## Ta2N (tantalum heminitride) in P-31m, solute Rh atoms, chemical potentials bounded by the elemental phases or spontaneous vacancy formation, competing compounds not considered
RPBE on r²SCAN geometries results
remark: the same calculation in r2SCAN missed its lab check
equilibrium E_a for Ta-vacancy-assisted diffusion from the ground-state site, Ta-rich: 4.95 eV
Q (V_Ta mechanism, equilibrium, N-rich, from the most stable site): 3.78 eV

## Ta2C in P-3m1, dissolved Ti, rich limits set by the pure elements or spontaneous vacancies, ignoring other compounds
PBEsol on r²SCAN geometries results
remark: the same calculation in r2SCAN missed its lab check
equilibrium E_a for Ta-vacancy-assisted diffusion from the ground-state site, Ta-rich: 8.90 eV
Q (V_Ta mechanism, equilibrium, C-rich, from the most stable site): 7.90 eV